Relaxed structures from a DFT study of Zr on Al's site next to Zr on Al's site in AlN (P63mc)

They can include metastable forms, forms that only their symmetry keeps from distorting, and reference structures, such as a clean host or a free molecule. Many lattices were held, and may come from another functional. Learned potentials proposed many of the starting structures, and made any amorphous part.

A supercell with the defect (78 Al, 80 N and 2 Zr atoms, charge +1, net moment 1 μB), relaxed in HSE06:
160
Lattice="-12.4285 0 0 6.2142 -5.3817 9.9579 -1.5536 13.4542 0" pbc="T T T"
Al -3.111 1.803 0.003
Al -7.746 4.536 0.002
Al -4.664 4.487 0.003
Al -1.575 4.511 -0.001
Al -9.311 7.16 0.002
Al -6.202 7.184 0.009
Al -3.123 7.166 0.008
Al -7.749 9.845 0.004
Al -1.597 9.824 0
Al -4.666 9.865 0.006
Al -9.255 12.514 -0.001
Al -6.208 12.552 0.003
Al -3.165 12.559 -0.001
N -7.761 -0.902 1.905
N -4.656 -0.894 1.904
N -1.555 -0.897 1.903
N -6.215 1.787 1.894
N -3.102 1.795 1.901
N 0.01 1.791 1.891
N -10.876 4.488 1.898
N -7.767 4.489 1.903
N -4.663 4.479 1.904
N -1.553 4.484 1.897
N -9.319 7.168 1.902
N -6.21 7.176 1.914
N -3.111 7.17 1.911
N -0.002 7.18 1.895
N -10.871 9.869 1.888
N -7.761 9.859 1.91
N -4.661 9.867 1.913
N -1.56 9.863 1.901
N -10.879 -0.914 2.035
N -9.309 1.808 2.04
Al -7.732 0.877 2.549
Al -4.652 0.898 2.494
Al -1.554 0.899 2.494
Al -9.321 3.635 2.54
Al -6.215 3.584 2.489
Al -3.104 3.588 2.488
Al -0.001 3.594 2.494
Al -10.88 6.285 2.49
Al -7.763 6.285 2.498
Al -4.663 6.271 2.494
Al -1.55 6.277 2.483
Al -9.319 8.961 2.483
Al -6.208 8.966 2.505
Al -3.113 8.963 2.494
Al 0.001 8.969 2.485
Al -10.839 11.639 2.546
Al -1.59 11.637 2.535
Al -7.754 11.655 2.489
Al -4.664 11.66 2.498
Al -10.889 0.906 2.57
N -9.311 -1.798 4.421
N -6.217 -1.784 4.379
N -3.107 -1.79 4.402
N -0.008 -1.797 4.412
N -7.759 0.892 4.424
N -4.659 0.903 4.389
N -1.548 0.9 4.389
N 1.545 0.902 4.438
N -9.325 3.602 4.418
N -6.219 3.581 4.384
N -3.099 3.583 4.383
N 0.004 3.586 4.39
N -7.766 6.279 4.402
N -4.662 6.269 4.398
N -1.543 6.272 4.377
N 1.551 6.278 4.385
N -9.33 8.967 4.373
N -6.21 8.969 4.423
N -3.104 8.97 4.397
N 0.005 8.97 4.38
Al -3.093 7.163 4.946
Al -7.79 9.878 4.945
Al -7.762 -0.899 5.006
Al -4.668 -0.89 4.971
Al -1.552 -0.887 4.985
Al 1.552 -0.902 4.993
Al -9.319 1.801 4.993
Al -6.207 1.795 4.995
Al -3.103 1.792 4.977
Al -0.007 1.802 5.003
Al -7.764 4.481 4.985
Al -4.657 4.463 4.961
Al -1.55 4.482 4.976
Al 1.547 4.492 4.993
Al -9.33 7.178 4.967
Al -6.211 7.162 4.984
Al 0.001 7.175 4.973
Al -4.648 9.874 4.984
Al -1.54 9.864 4.973
Al 1.554 9.859 4.988
N -6.257 -3.56 6.826
N -3.08 7.157 6.834
N -3.087 -3.581 6.919
N 0.027 -3.581 6.86
N 3.104 -3.585 6.878
N -7.777 -0.888 6.893
N -4.677 -0.887 6.865
N -1.542 -0.886 6.875
N 1.552 -0.897 6.889
N -6.217 1.796 6.888
N -3.103 1.782 6.876
N 0.001 1.799 6.892
N 3.103 1.794 6.887
N -4.654 4.449 6.854
N -7.77 4.47 6.876
N -1.548 4.476 6.876
N 1.551 4.488 6.887
N -9.335 7.185 6.863
N -6.208 7.156 6.92
N 0.002 7.176 6.872
Al -6.266 9.002 7.343
Al -3.11 -1.74 7.432
Al -4.607 6.236 7.388
Al -7.813 6.257 7.431
Al -3.048 8.94 7.392
Al -6.226 -1.78 7.461
Al 0.002 -1.794 7.464
Al 3.102 -1.792 7.471
Al -7.774 0.905 7.474
Al -4.663 0.906 7.468
Al -1.546 0.904 7.474
Al 1.552 0.897 7.473
Al -6.215 3.587 7.465
Al -3.094 3.571 7.461
Al 0.004 3.588 7.479
Al 3.098 3.582 7.472
Al -1.536 6.265 7.466
Al 1.548 6.279 7.469
Al 0.012 8.965 7.464
Al 3.096 8.975 7.458
N -4.852 -4.369 9.202
N -1.37 -4.567 9.28
N -3.118 -1.627 9.321
N -4.499 6.156 9.276
N 4.517 6.209 9.321
N 1.59 -4.493 9.364
N 4.628 -4.484 9.363
N -0.008 -1.798 9.373
N 3.1 -1.789 9.373
N -6.238 -1.748 9.364
N -4.676 0.936 9.367
N -1.532 0.92 9.372
N 1.548 0.889 9.376
N 4.649 0.914 9.374
N -6.222 3.605 9.37
N -3.075 3.551 9.364
N 0.012 3.582 9.376
N 3.082 3.563 9.373
N -1.512 6.245 9.369
N 1.531 6.27 9.368
Zr -3.065 -3.636 9.927
Al -6.313 -3.522 9.95
Al -4.619 4.408 9.949
Zr -6.148 7.165 9.922
Al 0.08 -3.587 9.954
Al -4.694 -0.839 9.955
Al -6.229 1.808 9.957
